Calculated properties

Within HSEsol, Cs2Cd3Te4 (Ibam) is found to have a formation enthalpy of -0.83 eV/atom.
Within r2SCAN+rVV10, Mo2Te3Se (P21/m) is found to have a formation enthalpy of -0.40 eV/atom.